crystal; space group; system; method; remark; result
Ba2SrAu; P4/mmm; Cs_{Ba} defect, 1/16 substitution; HSE06; -; density of states within about 0.4 eV of the Fermi level 0.901 states/eV per atom
HgZn2SSe2(0 1 0) surface; Cm; 4.0-Å-thick slab; WC; -; ionization energy 5.72 eV
Pd2Ge3(0 0 1) surface; Pnma; 6.3-Å-thick slab; r²SCAN+SOC; -; work function 4.49 eV
A15 Ti3Ir; Pm-3n; Zn_{Ti} defect, dopant: Zn, 16.7%; optB86b-vdW; -; density of states within about 0.4 eV of the Fermi level 1.088 states/eV per atom
Zr2AuGe2; P4/mbm; Ti substituting for Zr, 1 in 12; r²SCAN+SOC; doubtful: it includes the strain energy of another functional's geometry; substitution energy 0.68 eV
beta-molybdenum disilicide; P6222; Ir_{Si} defect, 1/18 substitution; MACE-MPA-0 (machine-learned potential); -; substitution energy 0.92 eV
LaTiSb2; P4/nmm; neutral Ti_{La} defect, calculated in a cell of 32 atoms; N12; -; density of states within about 0.4 eV of the Fermi level 0.928 states/eV per atom
KSb2Se4; P-1; neutral Se-on-Sb antisite (3-fold site), 28-atom cell, from the pure elements; LDA; doubtful: it includes the strain energy of another functional's geometry; formation energy 1.37 eV